Computed values

| crystal | case | theory | remark | thermochemical threshold energy at 0 K [eV] |
|---|---|---|---|---|
| gas-phase electron-impact dissociative ionization e + SiBrI3 → SiI3⁺ + Br + 2e | - | CCSD(T)//ωB97X-D3(BJ) | not checked against measurements | 10.73 |
| gas-phase dissociative electron attachment e⁻ + ZrCl2(OMe)2 → ZrCl(OMe)2 + Cl⁻ | - | B2GP-PLYP-D3(BJ)//ωB97X-D3(BJ) | not checked against measurements | 1.62 |
| the gas-phase dissociative electron attachment e⁻ + TeH(NHMe) → TeH + NHMe⁻ | - | ωB97M-V//ωB97X-D3(BJ) | not checked against measurements | 1.45 |
| process e⁻ + MoOCl(NH2) → MoOCl⁻ + NH2 (DEA, gas phase) | - | B2GP-PLYP-D3(BJ)//ωB97X-D3(BJ) | not checked against measurements; a ground state's spin is unsure | 2.29 |
| the gas-phase dissociative electron attachment e⁻ + Ta(OEt)3 → Ta(OEt)2⁻ + OEt | - | ωB97M-V//ωB97X-D3(BJ) | not checked against measurements; a ground state's spin is unsure; a structure keeps a stray imaginary mode | 4.42 |
| reaction InHI(g) + e⁻ → InI⁺(g) + H⁻(g) + e⁻ | - | B2GP-PLYP-D3(BJ)//ωB97X-D3(BJ) | not checked against measurements | 8.95 |
| gas-phase electron-impact dissociative ionization e + SiF2Br2 → SiF2Br⁺ + Br + 2e | - | PBE0-D3(BJ)//ωB97X-D3(BJ) | not checked against measurements | 12.50 |
| gas-phase dissociative electron attachment e⁻ + HNEt2 → NEt2 + H⁻ | parent molecule: diethylamine | PBE0-D3(BJ)//ωB97X-D3(BJ) | not checked against measurements | 3.20 |
| gas-phase electron-impact dissociative ionization e + IrCl(OH) → Ir(OH)⁺ + Cl + 2e | - | ωB97M-V//ωB97X-D3(BJ) | not checked against measurements | 12.73 |
| gas-phase reaction e + TaOCl3 → TaCl3 + O⁺ + 2e | - | PBE0-D3(BJ)//ωB97X-D3(BJ) | not checked against measurements; a ground state's spin is unsure | 21.82 |
| gas-phase dissociative ionization e⁻ + Mo(NtBu)F2 → MoF2 + NtBu⁺ (rearranged) + 2 e⁻ | - | r2SCAN-D4//ωB97X-D3(BJ) | not checked against measurements | 10.75 |
| the gas-phase dissociative ionization e⁻ + SiMe(OH)2 → SiMe(OH) + OH⁺ + 2 e⁻ | - | CCSD(T)//ωB97X-D3(BJ) | not checked against measurements | 16.82 |
| gas-phase dissociative ionization e⁻ + Ni(OH)(Me-amd) → Ni(Me-amd)⁺ + OH + 2 e⁻ | Me-amd: N,N'-dimethylacetamidinato | r2SCAN-D4//ωB97X-D3(BJ) | not checked against measurements | 10.18 |
| gas-phase dissociative ionization e⁻ + Ni(acac) → Ni + acac⁺ (rearranged) + 2 e⁻ | acac: acetylacetonato | ωB97M-V//ωB97X-D3(BJ) | not checked against measurements | 12.32 |
| dissociative electron attachment to gas-phase HSCH2CH2SH yielding HSCH2CH2S⁻ + H | parent molecule: 1,2-ethanedithiol | PBE0-D3(BJ)//ωB97X-D3(BJ) | not checked against measurements | 1.30 |
| electron-impact dissociative attachment of IrBr(CO) gas forming Ir(CO) and Br⁻ | - | r2SCAN-D4//ωB97X-D3(BJ) | not checked against measurements | -0.33 |
| gas-phase dissociative electron attachment e⁻ + AlMe2Ph → AlMePh⁻ + CH3 | - | ωB97M-V//ωB97X-D3(BJ) | not checked against measurements | 2.50 |
| the gas-phase dissociative ionization e⁻ + Al(SH)2 → Al(SH) + SH⁺ + 2 e⁻ | - | ωB97M-V//ωB97X-D3(BJ) | not checked against measurements | 12.51 |
| gas-phase reaction e + SiF2BrI → SiF2Br + I⁺ + 2e | - | B2GP-PLYP-D3(BJ)//ωB97X-D3(BJ) | not checked against measurements | 13.48 |
| gas-phase dissociative ionization e⁻ + GeH2(NHMe2) → GeH(NHMe2) + H⁺ + 2 e⁻ | - | CCSD(T)//ωB97X-D3(BJ) | not checked against measurements | 16.66 |
| dissociative electron attachment to gas-phase PtCl(CO)2 yielding Pt(CO)2⁻ + Cl | - | B2GP-PLYP-D3(BJ)//ωB97X-D3(BJ) | not checked against measurements | 1.04 |
| the gas-phase dissociative ionization e⁻ + SnH3(OSiMe3) → SnH2(OSiMe3) + H⁺ + 2 e⁻ | - | B2GP-PLYP-D3(BJ)//ωB97X-D3(BJ) | not checked against measurements | 16.65 |
| gas-phase reaction e + AlOF2 → AlF2 + O⁺ + 2e | - | CCSD(T)//ωB97X-D3(BJ) | not checked against measurements | 18.05 |
| the gas-phase dissociative ionization e⁻ + SiHFCl2 → SiFCl2 + H⁺ + 2 e⁻ | - | PBE0-D3(BJ)//ωB97X-D3(BJ) | not checked against measurements | 17.43 |